First-principles data

## O_i in amorphous InGaZnO₄, at a site where it rests at charge 0 as a peroxide ion, with O bonded to Ga at 1.98 Å, Zn at 2.23 Å, In at 2.25 Å, and O bonded to Ga at 1.97 Å, Zn at 2.43 Å
HISS results
remark: a learned potential made the glass; not checked against measurements, and a related check on crystals missed; one site in one model
transition level below conduction band (0/-2): 1.79 eV
transition level above valence band (0/-2): 1.60 eV

## hydrogen interstitial (H_i) in a-In-Ga-Zn-O with In:Ga:Zn = 2:3:1, mean over samples
HSE06 (relaxed in HSE06) results
remark: a learned potential made the glass; not checked against measurements; the RPA puts such levels lower in energy; some of its traps are shallow in r2SCAN, and may ionise in a larger cell
transition level below conduction band (+1/-1, between each charge's most stable site): -0.48 eV

## one N atom replacing one O atom in amorphous Ga-Zn oxide (Ga:Zn atomic ratio 1:2), at an O site with original Zn–O bond lengths of 1.90, 1.92, 1.95 and 2.04 Å
hybrid DFT (HSE06) results
remark: a learned potential made the glass; not checked against measurements, and a related check on crystals missed; the RPA puts such levels lower in energy; one site in one model
transition level below conduction band (+1/-1): 1.37 eV

## hydrogen interstitial (H_i) in a-In-Ga-Zn-O with In:Ga:Zn = 1:3:2, model 2 (168 atoms/cell)
HISS results
remark: a learned potential made the glass; not checked against measurements
transition level below conduction band (+1/-1, between each charge's most stable site, counting only the hydride at -1): -0.24 eV
transition level below conduction band (+1/-1, between each charge's most stable site): -0.13 eV

## an interstitial O2 molecule in amorphous In-Zn oxide (In:Zn = 1:1), at a site beside a void where it rests at charge 0 as a triplet O2 molecule, with O bonded to no metal, and O bonded to no metal
DD-PBE0 results
remark: a learned potential made the glass; not checked against measurements, and a related check on crystals missed; one site in one model
transition level below conduction band (0/-2): 0.52 eV
transition level below conduction band (0/-1): 0.77 eV
transition level below conduction band (-1/-2): 0.28 eV

## interstitial O₂ molecule in 2:1:1 amorphous In-Ga-Zn oxide (ratio In:Ga:Zn), at a site beside a void where it rests at charge 0 as a triplet O2 molecule, with O bonded to In at 2.54 Å, In at 2.57 Å, and O bonded to no metal
HSE06 (relaxed in HSE06) results
remark: a learned potential made the glass; not checked against measurements, and a related check on crystals missed; one site in one model
transition level below conduction band (0/-1): 0.98 eV

## interstitial H in amorphous In-Zn-O with an In/Zn atomic ratio of 5/1, model 4 (174 atoms/cell)
HSE06 (relaxed in HSE06) results
remark: a learned potential made the glass; not checked against measurements; the RPA puts such levels lower in energy; the trap may ionise in a larger cell
transition level below conduction band (+1/-1, between each charge's most stable site): -0.69 eV

## an O vacancy in amorphous In-Ga-Zn oxide (In:Ga:Zn = 4:1:1), 174-atom sample no. 5
DD-PBE0 results
remark: a learned potential made the glass; not checked against measurements; corrected for the glass's own relaxation
transition level below conduction band (+2/0, between each charge's most stable site): -0.17 eV

## oxygen interstitial (O_i) in a-In-Ga-Zn-O with In:Ga:Zn = 1:4:1, at a site where it rests at charge 0 as a peroxide ion, with O bonded to Ga at 2.03 Å, Ga at 2.10 Å, and O bonded to Zn at 2.03 Å, In at 2.17 Å, In at 2.25 Å
HISS results
remark: a learned potential made the glass; not checked against measurements, and a related check on crystals missed; one site in one model
transition level below conduction band (0/-2): 1.94 eV
transition level above valence band (0/-2): 2.00 eV

## interstitial O in amorphous In-Ga-O with an In/Ga atomic ratio of 3/1, at a site where it rests at charge 0 as a peroxide ion, with O bonded to In at 2.16 Å, In at 2.25 Å, In at 2.45 Å, and O bonded to Ga at 2.01 Å, In at 2.10 Å
HISS results
remark: a learned potential made the glass; not checked against measurements, and a related check on crystals missed; a single hole may be bound too weakly; one site in one model; a lower form of another sort isn't counted
transition level below conduction band (0/-1): 0.07 eV
transition level below conduction band (-1/-2): 1.88 eV
transition level above valence band (0/-1): 3.07 eV
transition level above valence band (-1/-2): 1.26 eV

## an O vacancy in amorphous Ga-Zn oxide (Ga:Zn = 1:5), 150-atom sample no. 4
DFT (r2SCAN) results
remark: a learned potential made the glass; not checked against measurements; the RPA puts such levels lower in energy
transition level below conduction band (+2/0, between each charge's most stable site): -0.10 eV

## one N atom replacing one O atom in amorphous In-Ga oxide (In:Ga atomic ratio 1:2), O site originally coordinated by three Ga at 1.93, 1.95 and 1.97 Å and one In at 2.15 Å
DFT (r2SCAN) results
remark: a learned potential made the glass; not checked against measurements, and a related check on crystals missed; the RPA puts such levels lower in energy; one site in one model; may include the glass's own relaxation; includes a lasting rearrangement of the glass
transition level below conduction band (+1/-1): 0.57 eV

## oxygen interstitial (O_i) in a-In-Ga-Zn-O with In:Ga:Zn = 1:1:2, at a site where it rests at charge 0 as a peroxide ion, with O bonded to Ga at 2.13 Å, Zn at 2.16 Å, In at 2.22 Å, and O bonded to Ga at 1.91 Å, Zn at 2.10 Å, Zn at 2.11 Å
HISS results
remark: a learned potential made the glass; not checked against measurements, and a related check on crystals missed; one site in one model; includes a lasting rearrangement of the glass
transition level below conduction band (0/-2): 1.44 eV
transition level above valence band (0/-2): 1.89 eV

## one N atom replacing one O atom in amorphous In-Ga oxide (In:Ga atomic ratio 2:1), O site originally coordinated by Ga (1.90 Å) and three In (2.14, 2.20 and 2.43 Å)
HISS results
remark: a learned potential made the glass; not checked against measurements, and a related check on crystals missed; one site in one model
transition level below conduction band (+1/-1): 1.05 eV
transition level above valence band (+1/-1): 2.34 eV

## nitrogen incorporated in place of oxygen in an amorphous oxide of In, Ga and Zn in the atomic ratio 1:2:1, in place of an O atom that had two Ga neighbors at 1.82 and 1.87 Å and one In neighbor at 2.08 Å
DFT (r2SCAN) results
remark: a learned potential made the glass; not checked against measurements, and a related check on crystals missed; the RPA puts such levels lower in energy; one site in one model
transition level below conduction band (+1/-1): 0.87 eV

## N on O's site in amorphous Ga2O3, at an O site originally bonded to Ga at 1.81 Å, Ga at 1.89 Å, Ga at 1.90 Å
DD-PBE0 results
remark: a learned potential made the glass; not checked against measurements, and a related check on crystals missed; a single hole may be bound too weakly; one site in one model
transition level below conduction band (+1/0): 1.93 eV
transition level below conduction band (0/-1): 1.90 eV
transition level above valence band (+1/0): 3.03 eV
transition level above valence band (0/-1): 3.06 eV